Simulation summary

1. MgNi8Zn10Ga2Ge3 (space group Cm), (001) surface: RPBE (remark: on the MgNi2 side of (001), C next to Ni, O to Mg and Ni, at a higher saddle than the lowest, with the bond at 1.84 Å) transition-state energy for splitting CO2 in RPBE 0.69 eV
2. indium aluminum selenide (InAlSe$_{2}$) (space group I4/mcm), (100) face: RPBE (remark: on (100), C next to Se, O to Al, at a higher saddle than the lowest, with the bond at 1.30 Å) transition-state energy for splitting CO2 in RPBE 1.63 eV